Computed values

When the TiSn₃O₈(001) surface in Immm, #71 (top layer 2 O, then TiSn₃O₄, from the bulk band edges) is calculated with r²SCAN, the electron affinity (EA) is 5.25 eV.

We ran HSE06 on the YRhO₃(010) surface in Pnma, #62 (top layer half a plane of Rh, then O, from the bulk band edges) and found that its electron affinity (EA) is 4.31 eV.